- MgMo2O4 (Fd-3m): r²SCAN E_f -2.1 eV per atom
- LiIn2RuO6 (R3): r²SCAN E_f -1.6 eV per atom
- CaTiN2 (P4/nmm): r²SCAN E_f -1.6 eV per atom
- ZnMn3S4 (Pmn2_1): r²SCAN E_f -1.1 eV per atom
- Co4Ni (P6_3/mmc): r²SCAN E_f 0.0 eV per atom
- Rb3SeS2 (P-62m): r²SCAN+rVV10 E_f -1.1 eV per atom
- Cu3ZrO5 (P-1): r²SCAN E_f -1.7 eV per atom
- Mn3InGaAs4 (Pm): r²SCAN+rVV10 E_f -0.4 eV per atom
- Sr3NiO5 (Pnnm): r²SCAN+U E_f -2.4 eV per atom
- Ca3MoO5 (C2/c): r²SCAN E_f -2.8 eV per atom
- Y3AlN4 (Cmc2_1): r²SCAN E_f -1.8 eV per atom
- Co2CrSi (Fm-3m): r²SCAN E_f -0.3 eV per atom